DFT results

Crystal & Case & Functional & Remark & Result \\
\hline
Si(OH)2F-NHSiH3 + H2O reaction in aqueous solution (Si–N cleavage, silicon nitride cluster model) & in neat water with 3 additional explicit waters, associative route & PBE0-D3(BJ)/SMD//B3LYP-D4 & this method missed its lab check; ωB97M-V's Si-N barriers are far below those from measured etch rates & Gibbs free energy barrier at 25 °C (largest rise from the reactants or any preceding minimum) 51.3 kJ mol⁻¹; base-10 logarithm of the per-bond Eyring rate (s⁻¹) in neat water at 25 °C 3.8 \\
aqueous cleavage of the Sn-O bond of Sn(OH)3-OGa(OH)2(H2O) (a cluster model of an oxide of In, Ga, Zn or Sn, such as IGZO or ITO) by HF with H3O⁺ & explicit solvation by 3 extra waters, 1 molar etchant in preassociated form, bond from metal to entering group formed first & PBE0-D3(BJ)/SMD//B3LYP-D4 & this method missed its lab check; the metal has fewer neighbors than in many solids, so may react far more easily than its film; the metal may hold too few waters; ωB97M-V's barriers on metals are below measured ones; forms with a further bridge, which can be much lower, were left out & Gibbs free energy barrier at 25 °C (largest rise from the reactants or any preceding minimum) 48.0 kJ mol⁻¹; base-10 logarithm of the per-bond Eyring rate in s⁻¹ at 25 °C and a pre-associated etchant concentration of 1 mol L⁻¹ 4.4 \\
the aqueous cleavage of the Si-N bond of SiF3-NHSiH3 (a cluster model of silicon nitride) by F⁻ & 1 further explicit water, etchant at 1 mol/L, an alternative to the lowest path found, associative path & r2SCAN-D4/SMD//B3LYP-D4 & this method missed its lab check; with so few waters the separated reactants lie too high, so the etchant seems too reactive; ωB97M-V's Si-N barriers are far below those from measured etch rates & Gibbs free energy barrier at 25 °C (largest rise from the reactants or any preceding minimum) 81.1 kJ mol⁻¹ \\
HCl-induced splitting of Si(OH)2F-OSiH3 (SiO2 model cluster) at its Si–O bond under aqueous conditions & direct reaction with 1 M pre-associated etchant without forming an adduct, 3 extra explicit solvent waters & PBE0-D3(BJ)/SMD//B3LYP-D4 & this method missed its lab check & Gibbs free energy barrier at 25 °C (largest rise from the reactants or any preceding minimum) 91.3 kJ mol⁻¹; base-10 logarithm of the per-bond Eyring rate in s⁻¹ at 25 °C and a pre-associated etchant concentration of 1 mol L⁻¹ -3.2 \\